First-principles data

* Y2Ru2In (Immm, No. 71): DFT-r2SCAN elastic stiffness constant C11 171 GPa, elastic stiffness constant C12 98.0 GPa, elastic stiffness constant C13 79.5 GPa, elastic stiffness constant C22 191 GPa, elastic stiffness constant C23 58.0 GPa, elastic stiffness constant C33 147 GPa
* CrSb(PO4)2 (P21/m, No. 11): r2SCAN+U elastic stiffness constant C46 5.8 GPa